Calculated properties

C3Hf6N2O in P-1, neutral antisite nitrogen on the carbon sublattice (site 1 of 2), 36-atom cell; r²SCAN; mean outward displacement of first-shell atoms from the defect site: 0.013 Å; largest displacement of a host atom: 0.029 Å
MgMn2P2O8F2 in P1, neutral Mg-on-Mn antisite (site 1 of 2), 30-atom cell; HSE06; mean outward displacement of first-shell atoms from the defect site: 0.032 Å; largest displacement of a host atom: 0.688 Å
La14YAl in P4/mmm, neutral La vacancy (site 1 of 5), 32-atom cell; r²SCAN; mean outward displacement of first-shell atoms from the defect site: 0.004 Å; largest displacement of a host atom: 0.266 Å
vanadium niobium oxide VNbO4 in Pmma, neutral niobium vacancy, 24-atom cell; r²SCAN; mean outward displacement of first-shell atoms from the defect site: 0.196 Å; largest displacement of a host atom: 0.394 Å